Calculated properties

compound & space group & theory & result \\
\hline
Y$_2$BrF$_5$ & P2$_1$/c & r2SCAN & shear modulus 18 GPa; Young's modulus 47 GPa \\
Si: the Si(001) surface with 6 O added, structure 4507ad & - & PBEsol & energy from the start -5.01 eV \\
Eu2O2S & P-3m1 & r2SCAN & volume 17.6 Å³ per atom \\
Ag2CrO2 & P-3m1 & r2SCAN & elongation of the equilibrium shape 1; flatness of the equilibrium shape 1.13; mean surface energy of the equilibrium shape 1.00 J/m²; formation energy of a 5 nm particle -1.216 eV per atom; share of the equilibrium shape on {0001} 30 % \\
NaBaMgAg & P4/nmm & r2SCAN & magnetic moment 0.00 μB per atom \\
HO–Si(μ-S)Si(O)(O)–SH dimer subjected to +0.5% strain & - & PBE & strain and crowding energy 0.86 eV per dimer; ionisation energy 4.75 eV \\
NH$_4$K$_3$I$_4$ & I$\bar{4}$3m & r2SCAN & electronic permittivity by r2SCAN 3.17 \\
LiBeAs & P4/nmm & r2SCAN+rVV10 & formation energy -0.58 eV per atom \\